Q: What does PBEsol give for B7NP6 (R3, no. 146)?
A: The lowest optical phonon at the zone centre (negative if imaginary) is 300.4 cm⁻¹, the mean electronic relative permittivity is 9.266, the long-wavelength refractive index (mean over directions) is 3.044 and the birefringence (extraordinary less ordinary index) is 0.013.

Task: estimate the optPBE-vdW result for Ni2AuCu3 intermetallic (P4/mmm, no. 123).
Answer: lowest optical phonon at the zone centre (negative if imaginary) 89.20 cm⁻¹

Task: estimate the r2SCAN+D3(BJ)-ATM result for AgGaI4 (silver gallium iodide) (I-4, no. 82) (at 3 GPa).
Answer: lowest optical phonon at the zone centre (negative if imaginary) 39.72 cm⁻¹, mean electronic relative permittivity 5.002, long-wavelength refractive index (mean over directions) 2.236 and birefringence (extraordinary less ordinary index) 0.018

Q: What does r2SCAN give for Hf4GaSi (hafnium gallium silicide) (I422, no. 97)?
A: The lowest optical phonon at the zone centre (negative if imaginary) is 92.20 cm⁻¹.

Task: estimate the HSE03 result for BaPt2Cu4 (I4/mmm).
Answer: lowest optical phonon at the zone centre (negative if imaginary) 67.60 cm⁻¹

Task: estimate the PET-OMat-S (machine-learned potential) result for LiSrBi intermetallic (P4/nmm, no. 129).
Answer: lowest optical phonon at the zone centre (negative if imaginary) 55.01 cm⁻¹, mean lattice thermal conductivity at 300 K 2.811 W/(m K), lattice thermal conductivity across the c axis at 300 K 3.158 W/(m K), lattice thermal conductivity along the c axis at 300 K 2.117 W/(m K) and mean lattice thermal conductivity at 300 K with a single isotope of each element 2.850 W/(m K)

Q: What does HSE06 give for TiMo5Sb2 (titanium molybdenum antimonide) (P-4m2, no. 115)?
A: The lowest optical phonon at the zone centre (negative if imaginary) is 117.1 cm⁻¹.

Q: What does r2SCAN give for In6PAs2Sb3 (P3m1)?
A: The lowest optical phonon at the zone centre (negative if imaginary) is 24.88 cm⁻¹, the mean lattice thermal conductivity at 300 K is 9.942 W/(m K), the lattice thermal conductivity across the c axis at 300 K is 10.99 W/(m K) and the mean lattice thermal conductivity at 300 K with a single isotope of each element is 9.977 W/(m K).